Calculated properties

hexagonal CaHOI in P63mc, #186, at 1.5 GPa
functional: r2SCANh
calculated smallest direct gap: 4.596 eV

MgTi2C in R3m
functional: r2SCAN
energy of formation: -0.6 eV per atom

SnMoS4 in Cm, +1.5% biaxial strain in the (100) plane
functional: TM
density of states within about 0.2 eV of the Fermi level: 0.324 states/eV per atom

orthorhombic BaScLiSSe2 in Cmcm, #63, -1% biaxial strain in the (100) plane
functional: HSE06
volume: 23 Å³ per atom

tetragonal V2PdCu in P4/mmm, #123
functional: PBEsol
density of states within about 0.2 eV of the Fermi level: 1.037 states/eV per atom
mean Fermi velocity: 3.278 10⁵ m/s
shear modulus (Hill average): 88.33 GPa
Young's modulus (Hill average): 231.7 GPa
elastic constant C11: 356.8 GPa
elastic constant C12: 107.5 GPa

tetragonal Y2GaSb4 in P-4m2, #115
functional: PBEsol
energy of formation: -0.7 eV per atom

trigonal CsMgBiBr6 in P312, #149
functional: r2SCAN0
calculated smallest direct gap: 5.459 eV

SbAuNiSn in P3m1
functional: r2SCAN
resistivity at 300 K: 13 μΩ cm

rhombohedral ScSbCr2O6 in R3, #146
functional: r2SCAN
remark: not the ground state
density: 5.480 g/cm³
mean distance to the nearest neighbour: 2.023 Å
lattice constant a: 5.340 Å
lattice constant c: 13.50 Å
mean distance from the Cr site to its 6 nearest neighbours: 1.999 Å

D022 VAl3 in I4/mmm, +1% biaxial strain in the (110) plane
functional: LDA
lowest optical phonon at the zone centre (negative if imaginary): 216.6 cm⁻¹

tetragonal Ba2ZrTiN4 in P4mm, #99
functional: LAK
calculated band gap: 1.4 eV

eta-Ti3N2
functional: HSE06
lowest optical phonon at the zone centre (negative if imaginary): 119.6 cm⁻¹

LaMnFeSi2 in I-4m2
functional: PET-OMat-S (machine-learned potential)
energy of formation: -0.6 eV per atom

Mg2BN2Cl in C2/c
functional: MACE-MPA-0 (machine-learned potential)
bulk modulus: 67 GPa

BaLa2HfO6 in R3
functional: r2SCAN
elastic Debye temperature: 311.0 K

tetragonal WRu3Al2 in P4/mmm, #123
functional: LDA
density of states within about 0.2 eV of the Fermi level: 0.548 states/eV per atom

trigonal Ti3S2Se3Te in P3m1, #156, +3.6% shear strain between [11-20] and [1-100]
functional: rVV10
density of states within about 0.2 eV of the Fermi level: 0.389 states/eV per atom
energy relative to the unstrained cell: 3.563 meV/atom
shear stress: 1.395 GPa

tetragonal AgBS2 in I-42d, #122, -3% biaxial strain in the (001) plane, other dimensions held
functional: M06-HF
calculated band gap: 7.7 eV

tetragonal PtCu3Al4 in P4/mmm, #123
functional: MACE-MPA-0 (machine-learned potential)
energy of formation: -0.4 eV per atom

trigonal Ag3AlGa2S6 in P31m, #157
functional: r2SCAN
volume: 19 Å³ per atom

CaMgZn2Al in I-4m2, +1.5% biaxial strain in the (001) plane
functional: r2SCAN+D3(BJ)-ATM
remark: doubtful
energy relative to the unstrained cell: 2.358 meV/atom

rhombohedral AgCNS in R3m, #160, +0.5% uniaxial strain along [1-100]
functional: PBEsol
static permittivity: 6

tetragonal lead metatantalate in P4/mmm, #123
functional: PBEsol
shear modulus (Hill average): 92.89 GPa
Young's modulus (Hill average): 243.7 GPa
elastic constant C11: 438.7 GPa
elastic constant C12: 77.30 GPa
elastic constant C13: 126.5 GPa

Co2SnGe2 in P-3m1
functional: TM
remark: doubtful: the cell isn't fully relaxed
calculated band gap: 0.0 eV

cubic TaRuSb in F-43m, #216
functional: PBEsol
remark: without LO-TO splitting
top optical phonon: 235 cm⁻¹

tetragonal SrZrAu2 in P4/mmm, #123
functional: LDA
energy of formation: -0.6 eV per atom

wurtzite-kesterite Ag2ZnSiS4, -2% uniaxial strain along [001]
functional: r2SCAN
volume: 21 Å³ per atom

LaTi2Co2 in Fmmm
functional: PBEsol
volume: 17 Å³ per atom

Au2HgSiS3Te in Cm
functional: rev-vdW-DF2
remark: doubtful: it relaxed to a cell whose proportions differ from the given one's by over 8%
volume: 25 Å³ per atom

HfTiN2O in I4mm
functional: PET-OMAD-S (machine-learned potential)
elastic constant C44: 19.62 GPa
Poisson's ratio (Hill average): 0.388
longitudinal speed of sound in a polycrystal: 6.109 km/s
transverse speed of sound in a polycrystal: 2.612 km/s
elastic Debye temperature: 353.0 K

trigonal ZnCd5O6 in P31m, #157
functional: r2SCAN
density: 6.490 g/cm³
mean distance to the nearest neighbour: 2.098 Å
lattice constant a: 6.177 Å
lattice constant c: 5.601 Å
mean distance from Zn to its 4 nearest neighbours: 1.979 Å
mean distance from Cd to its 4 nearest neighbours: 2.197 Å

YAl2GaN4 in Pmm2
functional: HSE06
calculated smallest direct gap: 3.636 eV